DFT results

crystal, case, functional, remark, "Em (long-range, from the deepest site), q = +2 [eV]"
O-site vacancy in an amorphous InGaZnO4 model cooled at 270 K/ps, 168-atom model no. 8, DD-PBE0, a learned potential made the glass; not checked against measurements; corrected for the glass's own relaxation, 1.27